Simulation summary

Formula	Symmetry	Functional	Remark	Result	experiment
ZrNi4Be8	I4/mmm	GGA-PBE	-	formation energy -0.3 eV/atom	-
rhombohedral NpLiO$_4$	R$\bar{3}$m, no. 166	r²SCAN	-	static dielectric constant 30	-
orthorhombic Sn$_3$SeS$_2$	Cmc2$_1$, no. 36	r²SCAN	-	net magnetic moment 0.0 μB/atom	-
hexagonal ZnRe	P$\bar{6}$m2, no. 187	r²SCAN	-	logarithmic mean energy of the phonons that couple in r2SCAN 15.0 meV; London penetration depth without defects in r2SCAN 57 nm; coherence length without defects in r2SCAN 110 nm; spread of the superconducting gap over the Fermi surface in r2SCAN 82 %; product of λ and the phonons' mean square energy in r2SCAN 184 meV²	-
monoclinic TiNi$_2$Li$_2$O$_5$	C2/m, no. 12	r²SCAN	-	volume 9 Å³/atom	-
NiAs-type IrSb	-	r2SCAN+rVV10	-	net magnetic moment 0.0 μB/atom	-
orthorhombic CoNiF$_4$	Cmmm, no. 65	r2SCAN+U	-	formation energy -2.3 eV/atom	-
Heusler GaPd$_2$Sc	-	r²SCAN	-	width of the hyperbolic range of photon energy 0.00 eV; chroma C* 22; lightness L* 68; redness a* 21; yellowness b* 7; least plasma energy over polarisations 5.94 eV	-
monoclinic tin dioxide	C2/m, no. 12	r²SCAN	-	calculated band gap 2.1 eV	SnO2 (phase not stated): band gap = 3.5 eV (approximate value, undoped n-type)
cubic Tl$_2$LuLi	F$\bar{4}$3m, no. 216	r²SCAN	-	density 10.07 g/cm³; energy above competing phases 312 meV/atom; cohesive energy 2.54 eV/atom; states at Fermi level 0.50 per eV per atom	-
trigonal Cu$_2$CaS$_2$	P$\bar{3}$m1, no. 164	r2SCAN+rVV10	-	calculated band gap 1.6 eV	-
tetragonal Zn$_2$LiBO$_4$	I$\bar{4}$2m, no. 121	r2SCAN, averaged at 300 K	-	mean hole mass 2.33 mₑ	-
triclinic Hg$_3$PoF$_6$	P1, no. 1	optB86b-vdW	-	formation energy -1.6 eV/atom	-
tetragonal Bi$_2$Pd$_2$Ba	P4/nmm, no. 129	GGA-PBEsol	-	density 9.94 g/cm³; states at Fermi level 0.55 per eV per atom	-
monoclinic NbOBrCl	C2, no. 5	r²SCAN	-	volume 23 Å³/atom	-
rhombohedral InS$_2$H	R3m, no. 160	r²SCAN	-	volume 21 Å³/atom	-
Cu4HgTe4	Immm	r2SCAN+rVV10	-	calculated band gap 0.0 eV	-
LaSbF6	Amm2	r2SCAN+rVV10	-	highest vibration at Γ, without the longitudinal shift 502 cm⁻¹	-
tetragonal BiOI	P4/nmm	r²SCAN	-	net magnetic moment 0.0 μB/atom	-
hexagonal mercury(II) oxide	P6$_3$mc, no. 186	optB86b-vdW	-	formation energy -0.2 eV/atom	HgO (Pnma): formation enthalpy = -21.62 kcal/mol (yellow form)
Li2CaGeO4	I-42m	r²SCAN	without LO-TO splitting	highest zone-center phonon frequency 732 cm-1	-
orthorhombic ZnCdSb$_4$	F222, no. 22	r2SCAN+rVV10	-	formation energy 0.0 eV/atom	-
Si15N19	C2/m	r²SCAN	-	electronic permittivity by r2SCAN 4.11	-
hexagonal AlMg$_2$	P$\bar{6}$2m, no. 189	r²SCAN	-	density 2.06 g/cm³; cohesive energy 2.33 eV/atom; states at Fermi level 0.369 per eV per atom	-